First-principles data

We ran r2SCAN+rVV10 on CF2 on the fluorinated α-Al2O3 (1-102) face with 8.2 on-top F and 8.2 bridging F per square nanometre (molecularly adsorbed at 0.82 per nm²) (remark: the surface is metastable, as it has a lower form; a bond of the surface opens) and found that its net Bader charge of the adsorbate is 0.02 e and its vacuum-level change caused by the adsorbate is -1.70 eV. When a surface Ga atom (bonded to 3 N, and to F of the adsorbate; 0.1 Å below the adsorbate-free surface's top heavy atom) beside intact adsorbed BF3 on clean (10-10) surface of GaN (adsorption density 1.01 nm⁻²) is calculated with PBEsol ΔSCF on r2SCAN+rVV10 geometries (remark: its lab check passed, but had no case like this; partly dissociated, with a bond stretched by over 18%), the Ga 2p3/2 CLS relative to the substrate component is 0.44 eV. When the elementary step H2* → 2H* on Rh(111) with a F precoverage of 11.9 × 10¹⁴ atoms/cm² (in-plane cell area 1.01 nm²) is calculated with RPBE//rev-vdW-DF2 (remark: the saddle has no imaginary mode on a rigid slab; the saddle is mainly another motion than the bond's breaking; the top lies below the separated reactants or products), the activation barrier relative to the adsorbed reactant is 0.80 eV, the reverse activation barrier from the separately adsorbed products is -0.01 eV, the transition-state energy referenced to the vapor-phase reactant is 0.85 eV and the ΔE_TS relative to the clean surface (gas-phase reference for both) is 1.04 eV. When the reaction OH(surface) + HBr(g) → Br(surface) + H2O(g) on AlN(10-10) whose top Al and N atoms carry one OH and one H respectively, after Br has displaced 1.1 OH per nm² (surface area of 0.93 nm² per cell) is calculated with r2SCAN+rVV10 (remark: not checked against measurements; the starting surface has a lower form), the average ΔE of reaction over the coverage range from zero to the present coverage is -0.18 eV. We ran harmonic transition-state theory on rev-vdW-DF2 on loss of one H atom from adsorbed NH2 to the surface, forming NH* and H*, on Al-terminated NiAl(100) (remark: this method missed its lab check on barriers) and found that its log10(k_1/s⁻¹), forward step, T = 200 °C is 1.5, its log10(k_1/s⁻¹), forward step, T = 300 °C is 3.6, its log10(k_1/s⁻¹), forward step, T = 400 °C is 5.1 and its log10 k_b (s⁻¹ per site, unit coverages) at 300 °C is 5.0. When Si_Ti in an amorphous-HfO2 stack with TiN(001) electrodes on both sides (in the interfacial atomic layer of the electrode at interface 1, 5 N and 1 O nearest neighbours, areal density 8.6×10¹³ cm⁻²) is calculated with LAK (remark: one site in one model; only its sign was checked against measurements), the shift in electron barrier height (positive if the EWF increases) is -0.09 eV. We ran DFT (r2SCAN) on an As-on-Ga antisite in CuAu-I ordered In0.5Ga0.5As (spin magnetic moments of 0 and 1 μB in charge states +2 and +1, respectively) (remark: such energies were too low in their lab check) and found that its E_em for electron capture at q = +2 (vertical, if radiative) is 0.13 eV and its vertical optical ionization energy, hole to the valence band, initial charge state +2 is 0.17 eV. When the gas-phase dissociation MoO2Cl2(thf)⁺ (in loosely held pieces) → MoOCl2(thf) + O⁺ (thf: tetrahydrofuran) is calculated with ωB97M-V//ωB97X-D3(BJ) (remark: not checked against measurements; a ground state's spin is unsure), the reaction energy for dissociation at 0 K is 9.67 eV. We ran ωB97M-V/C-PCM//B3LYP-D4 on the water-only wet etch step on an oxidized Sn nitride surface (cluster Sn(OH)3-NHSn(OH)3, Sn-N bond hydrolyzed) (neat H₂O, hydrolytic route, 3 added explicit H₂O) (remark: this method missed its lab check; the metal has fewer neighbors than in many solids, so may react far more easily than its film; the metal may hold too few waters; ωB97M-V's barriers on metals are below measured ones; forms with a further bridge, which can be much lower, were left out) and found that its overall free-energy barrier ΔG‡ (25 °C, largest climb from the reactants or any earlier minimum) is 71.1 kJ/mol and its log10 of the pseudo-first-order Eyring rate constant per bond in s⁻¹ at 25 °C in pure water is 0.3. We ran RPBE on r2SCAN+rVV10 geometries on single Ga atom on free-standing ML 1H-WSe2 with an in-plane Se divacancy, both vacancies in the top face at adjacent sites (remark: not checked against measurements) and found that its E_a for penetration of the sheet from above, from the landing site is 3.15 eV and its penetration barrier from below, relative to the landing site is 2.82 eV. When Al(CH3CH(CH2)CH3)2(acac) adsorbed on Al/Cu-terminated η2-CuAl(001) (axes b < c < a) (acac: acetylacetonate) is calculated with detailed balance with unit sticking on optB88-vdW//rev-vdW-DF2 (remark: the same calculation in rev-vdW-DF2 missed its lab check on binding energies), the log10 k_des(200 °C) in s⁻¹ is -8.1, the log10 k_des(300 °C) in s⁻¹ is -3.0 and the log10 k_des(400 °C) in s⁻¹ is 0.5. We ran DFT (r2SCAN) on C on O's site next to Sr on Zr's site in monoclinic ZrO2 (space group P21/c) (charge +2, at a 3-fold site of O, C1 symmetry, local vibrational mode: the 2nd highest of 3, an asymmetric O-C-O stretch) (remark: its lab check passed, but had no case like this; the structure may be metastable in r2SCAN) and found that its harmonic wavenumber is 1203 1/cm, its harmonic wavenumber ν̃ with the defect's carbon-12 atom replaced by carbon-13 is 1171 1/cm and its harmonic frequency ω with an O atom 1.32 Å away from the defect's C labeled as ¹⁸O instead of ¹⁶O is 1186 1/cm. We ran ωB97M-V/C-PCM//B3LYP-D4 on water-induced Si–O bond scission in aqueous Si(OH)2F-OSiH3 (a molecular model of SiO2) (pure water, 6 explicit water molecules added, via the associative pathway) (remark: this method missed its lab check; the change with temperature is unreliable) and found that its log10 of the pseudo-first-order Eyring rate constant per bond in s⁻¹ at 80 °C in pure water is 3.0 and its log10 of the pseudo-first-order Eyring rate constant per bond in s⁻¹ at 160 °C in pure water is 2.8. When an O vacancy holding one H (charge 0; as H on metal; the missing O was bonded to 1 In, 1 Ga and 1 Zn; nearest metals Ga at 1.8 Å, Zn at 2.2 Å, In at 2.5 Å, Zn at 3.2 Å and Ga at 3.2 Å) in In-Ga-Zn oxide (amorphous, 1:2:1 metal atomic ratio) is calculated with hybrid DFT (HSE06) (remark: not checked against measurements; a learned potential made the glass), the energy measured from the midpoint of the two neighbouring charge states' energies (never thermodynamically stable if positive) is 0.69 eV. We ran optB88-vdW//rev-vdW-DF2 on the reaction Ta(CH3)3Cl2(g) + (CH3)3CNH2(g) → TaN(s) + 5/4 CH2CCH2(g) + 13/4 CH4(g) + 2 HCl(g) (remark: this method missed its lab check, putting depositions too far uphill) and found that its electronic reaction energy ΔE_r is 0.70 eV, its Gibbs reaction energy at 200 °C, all gases at 1 bar each is -2.37 eV, its Gibbs reaction energy at 300 °C, all gases at 1 bar each is -2.92 eV and its Gibbs reaction energy at 400 °C, all gases at 1 bar each is -3.46 eV. We ran PBEsol on r2SCAN geometries on Os diffusion via vacancies in CuAl2 (space group I4/mcm) (substituting for Al, as a complex with a vacant Al site) (remark: not checked against measurements; activation energies built on it missed their lab check) and found that its E_m (3D) is 1.11 eV and its energy of the highest solute–vacancy exchange transition state above the lowest-energy solute–vacancy pair is 1.11 eV.